Computed values

HSE06 (relaxed in HSE06) gives self-trapped holes (a peroxide at charge +2) in amorphous InGaZnO4 of low density (5.24 g/cm³) (on atoms within a few Å of an O site at the top of the valence band, originally bonded to In at 2.06 Å, In at 2.08 Å, In at 2.09 Å) (remark: a learned potential made the glass; not checked against measurements, and a related check on crystals missed; one site in one model) a transition level below conduction band (+1/0) of 2.39 eV and a transition level above valence band (+1/0) of 0.02 eV. LAK on r²SCAN geometries predicts that the nearest metal to an H on metal at an O vacancy holding two H (charge 0) in amorphous In-Ga-Zn oxide (In:Ga:Zn = 1:1:4) (remark: such values missed their lab check; a learned potential made the glass; some sites include a lasting rearrangement of the glass) has a size of the quadrupole coupling C_Q of ⁶⁷Zn (mean over 5 sites where that is Zn) of 14.3 MHz, a size of the quadrupole coupling C_Q of ⁶⁷Zn (lowest of 5 sites where that is Zn) of 9.6 MHz, a size of the quadrupole coupling C_Q of ⁶⁷Zn (highest of 5 sites where that is Zn) of 20.5 MHz and a scatter (1σ) of the size of the quadrupole coupling C_Q of ⁶⁷Zn (over 5 sites where that is Zn) of 4.7 MHz. r²SCAN-D4//ωB97X-D3(BJ) gives the gas-phase dissociation V(SH) → V + SH (remark: not checked against measurements; a ground state's spin is unsure) a bond dissociation energy at 0 K of 3.81 eV. HSE06-D3//r²SCAN+rVV10 predicts that HNMe2 adsorbed on Si(100)-(2×1), with one F on each dimer atom (associative (non-dissociative) adsorption at 0.85 nm⁻²) (remark: not checked against measurements) has an adsorption energy (negative if bound) of -0.73 eV. r²SCAN+rVV10//rev-vdW-DF2 predicts that CH₃C(CH₃)O* → CH₃C(CH₂)O* + H* on Ru(0001) (remark: not checked against measurements) has a reaction energy (each species adsorbed separately) of -0.74 eV. r²SCAN+rVV10 predicts that the reaction Al* + F* + Ga(NMe2)3(g) → Al(NMe2)* + GaF(NMe2)2(g) at a top Al atom (originally bonded to 3 O and 3 F) on fluorinated α-Al₂O₃(0001) with 15.3×10¹⁴ F/cm² (periodic surface cell, 1.37 nm² in area) (remark: not checked against measurements) has a reaction energy of the ligand's uptake of 1.27 eV. r²SCAN+rVV10 gives one H2O molecule in P-doped silica glass (PSG, atomic P/Si = 1/8, Si₃₂P₄O₇₄ supercell) (site of lowest insertion energy in one supercell, nearest atom of the unperturbed glass 2.53 Å from its center, tightest contact H–O 1.72 Å, thermal motion neglected) (remark: the glass is a bond-switching model) a harmonic wavenumber of the guest with the glass held still (highest mode) of 3840 cm-1, a harmonic wavenumber of the guest with the glass held still (2nd highest mode) of 3530 cm-1, a harmonic wavenumber of the guest with the glass held still (3rd highest mode) of 1630 cm-1, a harmonic wavenumber of the guest with the glass held still (4th highest mode) of 630 cm-1, a harmonic wavenumber of the guest with the glass held still (5th highest mode) of 470 cm-1 and a harmonic wavenumber of the guest with the glass held still (6th highest mode) of 270 cm-1. DFT (r2SCAN) predicts that the 20 O atoms (those within 4 Å of the defect) at an O vacancy holding one H (charge -1; as H on metal; the missing O was bonded to 2 Ga and 2 Zn; nearest metals Ga at 1.3 Å, Zn at 1.8 Å, Zn at 2.0 Å, Zn at 3.1 Å and Ga at 3.6 Å) in amorphous multicomponent oxide with In, Ga and Zn cations in a mole ratio of 1:3:6 (remark: not checked against measurements; a learned potential made the glass; metals trap two of the electrons, and in HSE06 such forms are almost never as stable as charge +1; includes a lasting rearrangement of the glass; without the cell's charged background, about 0.2 eV higher per unit of positive charge) has a mean initial-state O 1s binding-energy shift (relative to the same atoms without the defect) of -0.07 eV. scalar-relativistic r²SCAN predicts that the Rh–Pt pair (neutral atoms, isolated) (lowest-lying electronic state obtained) has a highest occupied orbital energy (0.4 Å apart) of -4.42 eV, a highest occupied orbital energy (0.45 Å apart) of -3.89 eV, a highest occupied orbital energy (0.5 Å apart) of -4.70 eV, a highest occupied orbital energy (0.6 Å apart) of -4.68 eV, a highest occupied orbital energy (0.7 Å apart) of -4.91 eV and a highest occupied orbital energy (0.8 Å apart) of -4.92 eV. rev-vdW-DF2 predicts that CC(O)CHC(C)O adsorbed on Mo(111) (remark: this method missed its lab check) has a formation energy (against CH4(g), H2O(g) and H2(g)) of 4.36 eV. scalar-relativistic PBE0 gives the Mg–La pair (neutral atoms, isolated) (b = 0 trajectory on the lowest electronic state found, as a function of relative translational energy) (remark: not checked against measurements) a distance of closest approach (at 1 eV) of 2.359 Å, a distance of closest approach (at 3 eV) of 2.110 Å, a distance of closest approach (at 10 eV) of 1.748 Å, a distance of closest approach (at 30 eV) of 1.426 Å, a distance of closest approach (at 100 eV) of 1.055 Å and a distance of closest approach (at 300 eV) of 0.779 Å. RPBE gives Ir adatom on Ir(111), ε_biax = −3% (remark: not checked against measurements) a hopping diffusion barrier in the easiest direction of 0.329 eV. DFT-PBEsol gives P replacing Si at the (114)[11̄0] STGB in C11b WSi₂ (one segregated atom for every 0.82 nm² of boundary) (remark: not checked against measurements) a segregation energy from a substitutional site in bulk WSi2 (negative if bound) (most stable site) of -0.57 eV. hybrid DFT (HSE06) gives P42/nmc-phase Hf₀.₅Zr₀.₅O₂ with 6.25% Si cation substitution and uncompensated vacancies on 1.56% of the O sites (fully relaxed, single Hf₁₅Zr₁₅Si₂O₆₃ SQS) (remark: the same calculation in r2SCAN+rVV10 missed its lab check; the tetragonal cell is distorted, and is tetragonal only on average; the cell is held, and may deform if free) a mean static permittivity (at fixed strain) of 45.0, a lowest principal static permittivity (at fixed strain) of 19.4, a middle principal static permittivity (at fixed strain) of 41.1 and a highest principal static permittivity (at fixed strain) of 74.7. ωB97M-V//ωB97X-D3(BJ) gives gaseous CoS2 (name: cobalt disulfide) (remark: a ground state's spin is unsure) a change in the cation's energy on relaxing from the neutral's geometry (the cation is rearranged) of -2.38 eV and a change in the anion's energy on relaxing from the neutral's geometry of -0.11 eV. scalar-relativistic Hartree-Fock predicts that the Sc–Rb pair (neutral atoms, isolated) (b = 0 trajectory on the lowest electronic state found, as a function of relative translational energy) (remark: not checked against measurements) has a distance of closest approach (at 1000 eV) of 0.556 Å and a distance of closest approach (at 3000 eV) of 0.3835 Å.